At the r2SCAN meta-GGA level, the Mn-Mn pair (Mn on Rh's site) in Rh (space group Fm3̄m) (108-site supercell, 3.78 Å apart on lattice sites 3.81 Å apart, 4 shared host neighbours, parallel moments) shows a change in the relaxation volume on pairing of 0.0 Å³, a largest displacement of a host atom of 0.01 Å, a Bader charge of Mn of 0.89 e, a shortest Mn-Rh distance of 2.68 Å and a displacement of Mn off the lattice site of 0.01 Å. According to r2SCAN meta-GGA, the Mg-C pair (Mg on Ru's site and interstitial C) in Ru (space group P6₃/mmc) (supercell of 96 sites, pair distance 3.29 Å, 3 shared host neighbours, C with 6 neighbouring Ru) has a change in the relaxation volume on pairing of -0.3 Å³, a largest displacement of a host atom of 0.12 Å, a Bader charge of Mg of 1.54 e, a shortest Mg-Ru distance of 2.67 Å, a displacement of Mg off the lattice site of 0.02 Å and a Bader charge of C of -0.85 e. At the r2SCAN meta-GGA level, the Cu-O pair (Cu on Ru's site and interstitial O) in RuAl (space group Pm3̄m) (CsCl structure type, 108 lattice sites, pair separation 2.31 Å, no common host nearest neighbours, O with 2 Al and 1 Ru nearest neighbours) shows a change in the relaxation volume on pairing of 0.7 Å³, a largest displacement of a host atom of 0.30 Å, a Bader charge of Cu of -0.50 e, a shortest Cu-Al distance of 2.54 Å, a displacement of Cu off the lattice site of 0.18 Å and a Bader charge of O of -1.45 e. According to r2SCAN meta-GGA, the Pt-N pair (Pt on Ni's site and N off-centre on a vacant Ni site) in NiSi (space group Pnma) (MnP-type structure, 96-site supercell, pair separation 3.27 Å, ideal site separation 2.69 Å, 1 shared host neighbour(s), N coordinated by 3 Si and 1 Ni) has a change in the relaxation volume on pairing of 0.3 Å³, a largest displacement of a host atom of 0.39 Å, a Bader charge of Pt of -1.75 e, a shortest Pt-Si distance of 2.38 Å, a displacement of Pt off the lattice site of 0.12 Å and a Bader charge of N of -2.19 e.